Simulation summary

Calculations on O migration by the interstitial mechanism in CoSi2 (space group Fm-3m) with DFT (r2SCAN) (remark: not checked against measurements; one hop wasn't confirmed by a DFT saddle, so a barrier may be higher) yield a migration barrier for 3D diffusion without ZPE correction of 1.14 eV and a 3D migration energy barrier E<sub>m</sub> with zero-point correction of 1.15 eV. Calculations on diffusion of interstitial Br in trinickel silicide (space group #221) (at rest Br takes a site of Si and pushes that atom out) with PBEsol on rescaled r²SCAN geometries (remark: not checked against measurements; the small cell strains the interstitial, raising its energy; the small cell strains the saddle, raising its energy; reaching this path from the most stable site may cost more) yield a migration barrier for 3D diffusion without ZPE correction of 0.59 eV and a ZPE-corrected 3D migration barrier (ZPE from r2SCAN) of 0.59 eV.